DFT results

| Compound | Space group | Theory | Theoretical minimum direct band gap with spin-orbit coupling [eV] |
|---|---|---|---|
| GaBiSrS4 | P21/m | r2SCAN+rVV10 | 1.76 |
| InTl3K2I6 | C2/m | r2SCAN+rVV10 | 2.13 |
| Re2MgBa2N6 | R-3m | r2SCAN | 2.04 |
| Tl3AcSb2Te6 | C2/m | r2SCAN+rVV10 | 0.91 |
| Bi2GaSe4Cl | C2/m | r2SCAN+rVV10 | 1.09 |
| GaYTl2I6 | R3 | r2SCAN+rVV10 | 2.67 |
| Ti2HgSrO6 | C2/c | r2SCAN | 3.58 |
| RbSb2S4 | P-1 | r2SCAN+rVV10 | 1.84 |